According to r²SCAN+rVV10, RhReAs$_{2}$Te$_{2}$ [Pc] has a frequency of the softest optical mode at the Brillouin-zone center of 93 1/cm and a highest Γ-point phonon frequency including LO–TO splitting of 307 1/cm. At the r²SCAN+rVV10 level, Ca$_{3}$O(OH)$_{4}$ [R-3m] shows a volume of 11 Å³ per atom. According to r²SCAN, of the electrons alone, at long wavelengths, NaAlI4 [I-4] has a double refraction of 0.014 and a real part of the refractive index of 1.760. According to r²SCAN+rVV10 with independent particles and G0W0's gap, at long wavelengths, MgTiCl$_{6}$ [R3] (gap: G0W0, wavelength: 238, thickness: 500) has a static refractive index in the independent-particle approximation of 1.89 and a long-wavelength birefringence in the independent-particle approximation of 0.019. At the DFT-r2SCAN level, LiCdBS$_{3}$ [Cc] shows a magnetic moment per atom of 0.0 Bohr magnetons per atom. According to DFT-r2SCAN, RbNaNb2O6 [R3m] has a formation energy of -2.7 eV atom⁻¹. According to r²SCAN+rVV10, Ba$_{2}$CuSbI$_{2}$ [R3m] has a mass density of 5.13 g/cm^3 and a cohesive energy (E$_{coh}$) of 3.76 eV atom⁻¹. According to anisotropic Eliashberg theory in PBEsol, Hf2S [P63/mmc] has a critical temperature within the anisotropic Migdal–Eliashberg formalism of 0.0 K. According to DFT-r2SCAN, Cs3Tl5 [C2/c] has a lowest intraband plasma frequency over all polarization directions of 0.59 eV, a largest principal plasma frequency of 1.97 eV, a root mean square Fermi velocity of 2.90 10⁵ m/s, a resistivity scaling figure of merit ρ$_{0}$ × λ of 104.5 10⁻¹⁶ Ω m², a product of bulk resistivity and mean free path along the most favourable axis of 45.9 10⁻¹⁶ Ω m² and a ρλ along the worst axis of 290.9 10⁻¹⁶ Ω m². At the DFT-r2SCAN level, CsAlF4 [I41/a] shows a mass density of 3.29 g/cm^3, an energy above the convex hull of competing phases of 75 meV/atom and a cohesive energy (E$_{coh}$) of 4.88 eV atom⁻¹. At the DFT-r2SCAN level, Ru$_{2}$MnGe [Fm-3m] shows a mass density of 10.29 g/cm^3, an energy above the convex hull of competing phases of -156 meV/atom, a cohesive energy (E$_{coh}$) of 5.28 eV atom⁻¹ and a N(E$_{F}$) of 0.52 per eV per atom. According to DFT-r2SCAN, TlSbO$_{3}$ [R-3] has a mass density of 6.79 g/cm^3, an energy above the convex hull of competing phases of -101 meV/atom and a cohesive energy (E$_{coh}$) of 4.03 eV atom⁻¹.